hybrid DFT (HSE06) predicts that B on Si's site next to C on O's site in alpha-quartz SiO2 (P3221) (charge -1, spin 1, about C1 symmetry, nucleus: O with 1 B at 1.47 Å and 1 Si at 1.58 Å, 2.53 Å from the atom with the most spin) has a ¹⁷O isotropic hyperfine coupling constant of -2.68 MHz, an A_dip(¹⁷O) (A∥ = A_iso + 2A_dip) of -2.04 MHz, a ¹⁷O quadrupole coupling constant of -5.89 MHz, an EFG asymmetry parameter η of 0.26, a Voronoi atomic spin population ρ of 0.026 electrons and a local s-channel spin population (PAW-sphere projection) of 0.001 electrons.
HSE06 on r2SCAN geometries gives an In atom (neighbours O at 2.05, 2.07 and 2.14 Å; nearest metal Zn at 3.25 Å; 3.18 Å from the defect) with the most spin in its sphere at an O vacancy holding one H (charge 0; as H on metal; the missing O was bonded to 2 Ga and 2 Zn; nearest metals Ga at 1.7 Å, Zn at 2.5 Å, Ga at 2.9 Å, In at 3.3 Å and Zn at 3.5 Å) in InGaZnO4 in a low-density amorphous state at 5.24 g/cm³ (remark: not checked against measurements; a learned potential made the glass; this method's Ga and In couplings were 30 to 70% too small in two measured radicals; the isotropic part lacks core polarization; this form is never the stable one in HSE06) a ¹¹⁵In Fermi contact hyperfine coupling of 5869 MHz, a smallest-magnitude principal value of the ¹¹⁵In hyperfine tensor of 5760 MHz, a principal ¹¹⁵In hyperfine coupling constant of intermediate magnitude of 5762 MHz and a largest-magnitude principal value of the ¹¹⁵In hyperfine tensor of 6085 MHz.
rev-vdW-DF2 gives a layer of atomic iodine adsorbed on silicon-terminated TiSi(210) (cell axes ordered b < c < a) (simulation cell of 0.97 nm² in the surface plane) a surface work function at 1.0 adsorbates/nm² of 4.72 eV, an average net Bader charge on each adsorbate at 1.0 nm^-2 of -0.48 e, a surface work function at 3.1 adsorbates/nm² of 4.78 eV, an average net Bader charge on each adsorbate at 3.1 nm^-2 of -0.45 e, a surface work function at 4.1 adsorbates/nm² of 4.76 eV and an average net Bader charge on each adsorbate at 4.1 nm^-2 of -0.45 e.
rev-vdW-DF2 gives S in place of one Co atom in the top plane of the ferromagnetic Co(0001) surface a S height above the topmost atoms of the clean surface of 0.14 Å, a distance of S from the ideal lattice position of 0.14 Å, a distance from the sulfur atom to its nearest cobalt neighbor of 2.51 Å, a net Bader charge of S of -0.73 e, a change in the slab's magnetic moment of -1.2 μB and a greatest distance moved by a host atom of 0.04 Å.
RPBE on r2SCAN+rVV10 geometries predicts that one Hf atom on free-standing monolayer h-BN with an isolated B vacancy, rim-substituted by 3 O atoms (remark: the same calculation in r2SCAN+rVV10 missed its lab check) has an adsorption energy at the most stable site, relative to the isolated atom (positive = bound) of 1.45 eV, a penetration transition-state energy vs. free atom of 0.81 eV, an energy of the lowest-energy site referenced to the adatom on the pristine sheet of -1.32 eV and an energy difference between the penetration transition state and an adatom on the pristine sheet, positive if the transition state is higher of 0.93 eV.
optB88-vdW//rev-vdW-DF2 predicts that an adlayer of RuCp on Ru(10-11) (simulation cell of 1.59 nm² in the surface plane) (remark: not checked against measurements; a forced packing, past saturation) has an average formation energy per adsorbate at a coverage of 5.0 nm⁻², relative to bulk Ru and gas-phase CH4 and H2 of 5.33 eV.
binary-encounter-Bethe (BEB) theory on Hartree-Fock orbitals with an ωB97M-V threshold predicts that gaseous Co(MeCp)(CO) (name: carbonyl(methylcyclopentadienyl)cobalt) (remark: not checked against measurements; Hartree-Fock's electronic state may differ from DFT's) has a total electron impact ionisation cross-section at 8 eV of 0.0637 Å², a total electron impact ionisation cross-section at 10 eV of 0.577 Å², a total electron impact ionisation cross-section at 12 eV of 1.40 Å², a total electron impact ionisation cross-section at 15 eV of 2.63 Å², a total electron impact ionisation cross-section at 20 eV of 5.84 Å² and a total electron impact ionisation cross-section at 30 eV of 11.2 Å².
DFT (r2SCAN) predicts that copper interstitial in amorphous hydrogenated silicon, 10 at.% hydrogen (defect charge +1, energetically preferred site of each cell, arithmetic mean over cells) (remark: a learned potential made the glass) has a total magnetic moment of 0 Bohr magnetons.
ωB97X-D3(BJ) gives gaseous Mo(C2H4)(CO)3 (name: tricarbonyl(ethylene)molybdenum) a q_Hirshfeld(Mo) of 0.40 e, a stockholder (Hirshfeld) charge on the coordinated ethene of 0.00 e, a lowest Hirshfeld charge on any carbonyl ligand of -0.17 e and a Hirshfeld charge of the most positive CO ligand of -0.09 e.
LAK predicts that N_O in the TiN(001)/m-ZrO2(010)/TiN(001) stack with 5.5 excess O per nm² (4.6 angstrom from the electrode's outer atomic plane at interface no. 1, inside monoclinic ZrO2, bonding partners 3 Zr, 9.2×10¹³ per square centimetre) (remark: one site in one model; not checked against measurements) has an E_form (EF = electrode Fermi level, μ referenced to molecular N2 and O2) of 4.02 eV.
PBEsol + Landauer transport predicts that the Σ3 (111) symmetric tilt grain boundary about the [1-10] axis in CsCl-type RuAl, with S substituting for Ru (boundary loaded with 1.62 solute atoms per nm²) (remark: the same calculation in r2SCAN missed its lab check on pure metals' clean boundaries; may not be converged) has an increase in resistance-area product over the clean boundary of 0.26 fΩ m², a RA product of 1.75 fΩ m², an electron reflection coefficient R (mean) of 70.8 % and a Landauer conductance per unit area of 0.4039 ×10¹⁵ S/m².
ωB97M-V//PBE0-D3(BJ) gives the gas-phase reaction [Ba(OiPr)2]2 → 2 Ba(OiPr)2 (remark: not checked against measurements) a ΔH_diss(298 K) of 222.2 kJ mol⁻¹, a Gibbs free energy of reaction at 298 K and 1 bar of 153 kJ mol⁻¹, a Gibbs free energy of reaction at 500 K and 1 bar of 105 kJ mol⁻¹ and a Gibbs free energy of reaction at 700 K and 1 bar of 56 kJ mol⁻¹.
DFT (r2SCAN) predicts that an O atom (bonded to 4 In; 2.89 Å from the defect) at interstitial H (charge +1; as a hydroxyl; nearest metals In at 2.4 Å, In at 2.5 Å, In at 2.6 Å, In at 2.8 Å and In at 3.3 Å) in amorphous In-Zn-O with In:Zn = 5:1 (remark: not checked against measurements; a learned potential made the glass; without the cell's charged background, about 0.2 eV higher per unit of positive charge; with the core hole its sign may differ) has an O 1s binding energy shift in the initial-state approximation, relative to the O mean in the pristine film of 0.57 eV and a defect-induced initial-state shift in the O 1s binding energy of the same atom of -0.06 eV.
DFT (PBEsol) predicts that O diffusion along the coincidence interface of Cu(111) with bcc Ta(110) (matched at 14:10 surface cells, rotated by 10.2°, Ta strained by 3.1% and -2.7%) (remark: the same calculation in r2SCAN missed its lab check; an idealized interface) has a [-101] diffusion activation energy, migration plus any defect formation of 1.75 eV, a [1-21] diffusion activation energy, migration plus any defect formation of 1.75 eV, an activation energy in the easiest direction minus the bulk value of 1.18 eV and a ΔQ + E_seg for the direction of lowest activation energy, with ΔQ = Qgb − Q_bulk of -3.12 eV.
DFT (r2SCAN) predicts that a Si dangling bond (backed by two Si and one Ge, a centre of the Pb family) near the interface of SiO2/Si0.75Ge0.25(001) strained to Si (0.9 Å into the Si0.75Ge0.25 from interface 1, total charge +1, reaction: Si-H + H on an anion → bare Si + H2) (remark: one path at one site in one model; a lower spin state wasn't relaxed; the same calculation in HSE06 missed its lab check) has a saddle-point energy referenced to the lone neutral dangling bond, a free H2 molecule and a hole at the Si0.75Ge0.25 VBM of 0.66 eV and an E_final − [E(isolated DB⁰) + E(H2, gas) + E(h⁺ at Si0.75Ge0.25 VBM)] of 0.33 eV.
r2SCAN+rVV10 gives Si2Cl6 on F-terminated monoclinic HfO2(-111), 18.3 F per nm² (adsorbed without dissociation, 0.76/nm²) (remark: the surface is metastable, as it has a lower form) a smallest interatomic distance between non-bonded adsorbate Cl and surface Hf atoms of 3.91 Å, a maximum change in Si–Si bond length upon adsorption of 0.036 Å and a largest adsorption-induced change in Si-Cl bond length of 0.017 Å.
ωB97M-V//ωB97X-D3(BJ) gives gaseous SnCl(OH) (name: chloro(hydroxo)tin) a tin 5s content of the orbital vacated by vertical electron removal of 32 %, a chlorine 3p content of the orbital vacated by vertical electron removal of 30 %, a tin 5p content of the orbital vacated by vertical electron removal of 20 %, an oxygen 2p content of the orbital vacated by vertical electron removal of 14 % and a root-mean-square orbital radius r_rms of the electron removed by vertical ionization of 2.0 Å.
ωB97M-V//ωB97X-D3(BJ) predicts that gaseous MoF5Cl (name: chloropentafluoromolybdenum) has a ΔE for cation relaxation from the neutral equilibrium structure of -1.38 eV and a ΔE_relax (anion, neutral geometry → anion geometry) of -0.42 eV.
r2SCAN ΔSCF on r2SCAN+rVV10 geometries gives a Cl atom (in Cl2HHfO; bonded to Hf; accepting an H bond from O; one of 2 alike) of the adsorbed product of the step O-HfCl3* + H2O → O-HfCl2(OH)* + HCl (earlier: HfCl4 binds at O-H and loses Cl as HCl) on a-Ta2O5 with OH coverage of 4.7 nm⁻² (at a coverage of 0.79/nm²) (remark: not checked against measurements; one small patch, and a learned potential made the glass; the surface is metastable, as it has a lower form; the product may have lower forms) a Cl 2p3/2 binding energy shift relative to Cl bonded to Hf in gas-phase HfCl4 of -3.06 eV, an initial-state contribution to the Cl 2p3/2 core-level shift relative to Cl bonded to Hf in gas-phase HfCl4 of -2.03 eV and a screening term in ΔEB(Cl 2p3/2) relative to Hf-bound Cl in HfCl4(g) of -1.03 eV.
PBE0-D3(BJ)/SMD//B3LYP-D4 predicts that the aqueous cleavage of the Si-N bond of Si(NH2)2(OH)-NHSiH3 (a cluster model of silicon nitride) by water (helped by NH3) (3 further explicit waters, etchant at 1 mol/L, associative path) (remark: this method missed its lab check; the change with temperature is unreliable; ωB97M-V's Si-N barriers are far below those from measured etch rates) has a log10 of the pseudo-first-order Eyring rate constant per bond in s⁻¹ at 80 °C and 1 mol/L etchant of 3.5.
RPBE on rescaled r2SCAN geometries predicts that a free-standing 0.72 nm thick (100) film of NiAl (Pm-3m) (5 atomic layers, both faces Al-terminated, with 6.1 H atoms/nm² adsorbed in an ordered layer on the top face) has a DOS at EF per conductor atom of 0.457 states/(eV atom).
r2SCAN+rVV10 gives one Mg atom on free-standing monolayer 1T-HfS2 with one S vacancy in the upper face (where it lands from above) (remark: the spin state depends on the k-mesh) a Hirshfeld moment on Mg of 0.01 Bohr magnetons and a total magnetic moment of 2 Bohr magnetons.
scalar-relativistic ωB97M-V gives the isolated neutral Ca–Nb diatomic system (head-on impact, CM-frame energies, lowest electronic state obtained) (remark: not checked against measurements) a minimum approach distance at an energy of 1000 eV of 0.567 Å and a minimum approach distance at an energy of 3000 eV of 0.3884 Å.
ωB97M-V/SMD//B3LYP-D4 with 12 explicit outer waters and a learned potential's vibrations gives the aqueous conversion of [Zr(HPO4)(OH)3(H2O)2]⁻ (octahedral, singlet, ligand bound by 1 phosphoryl O, protonated at phosphoryl O) to [Zr(H2PO4)(OH)4(H2O)]⁻ (octahedral, singlet, ligand bound by 1 phosphoryl O, protonated at phosphoryl O ×2) (balanced by liquid water; ligand, in any protonation state: phosphate) (remark: not checked against measurements; unsure by about 10 kJ/mol) a ΔG°(25 °C) of 22.0 kJ mol⁻¹.